DFT results

Calculations on the reaction Cl* + H* → HCl(g) (recombinative desorption) at the two atoms of one dimer (In-Cl and P-H) on otherwise clean InP(001)-2×4 with mixed dimers (2.77 nm² cell) with ωB97M-V//r2SCAN+rVV10 (remark: not checked against measurements) yield an overall reaction energy, products separated of 1.61 eV.